DFT results

Task: estimate the DFT-r2SCAN result for the scandium aluminum nitride Sc$_{4}$AlN$_{5}$ (space group I4/m).
Answer: energy of formation -1.96 eV per atom

Task: estimate the DFT-PBEsol result for the yttrium aluminum nitride Y$_{3}$AlN$_{4}$ (space group R3m).
Answer: energy of formation -1.34 eV per atom

Task: estimate the DFT-PBEsol result for YScCSe (space group P6$_{3}$mc).
Answer: lattice constant a 3.597 Å, lattice constant c 12.67 Å, density 5.260 g/cm³ and mean distance to the nearest neighbour 2.501 Å

Task: estimate the DFT-r2SCAN result for Hg2Pb2SSeTe2 (space group Cmm2).
Answer: theoretical smallest direct gap 1.166 eV

Q: What does DFT-HSE06 give for Al$_{3}$N$_{2}$As (space group Cm)?
A: The density of states within about 0.4 eV of the Fermi level is 0.046 states/eV per atom.

Task: estimate the DFT-HSE06 result for TaV2C2 (space group R-3m) (on the lattice of HfV2C2).
Answer: theoretical band gap 0.00 eV

Q: What does HSEsol give for wurtzite cadmium selenide ((10$\bar{1}$0)-plane biaxial strain: -1%)?
A: The theoretical band gap is 1.49 eV.
As measured, CdSe (P63mc) has a band gap of 1.75 eV (n-type).

Task: estimate the r2SCAN+rVV10 result for AcCuSO6 (space group P312) (remark: doubtful).
Answer: hole mass (harmonic mean over directions) 5.856 m_e